Compound; Space group; System; Method; GGA-PBE energy difference, this structure minus the lower one in the trial report [meV/atom]
PdBi2; I4/mmm; compare: structure; PBE against the same structure; 51